1. monoclinic zirconium oxide (space group P21/c, #14), vacancy-H pair (V_O–H_i), charge state 0, 3-fold coordinated O site, C1 symmetry: RPBE at r2SCAN's lattice (remark: the H fills the vacancy) mean distance from H to 3 Zr neighbours (for the defect's H) 2.135 Å